Calculations on Cd-substituted Σ7 (321)[-111] symmetric tilt GB of fcc Al (one Cd atom per 0.30 nm² of GB area, tension normal to the GB at 0 K, lateral lattice parameters fixed, 52-site bicrystal, minimum width 4.9 Å, GB spacing 14 Å) with r2SCAN (remark: not checked against measurements) yield a gain in theoretical tensile strength over the clean boundary (negative if weakened) of -26.9 %.
With RPBE, we obtain for F solute occupying a host-atom site in the Σ5 (310)/[001] symmetric tilt GB of fcc Cu (one F atom per 0.20 nm² of GB area, tension normal to the GB at 0 K, lateral lattice parameters fixed, 40-site bicrystal, minimum width 3.6 Å, GB spacing 12 Å) (remark: not checked against measurements; the boundary with F gave way in part first, so it may depend much on the loading steps) a gain in theoretical tensile strength over the clean boundary (negative if weakened) of -35.8 %.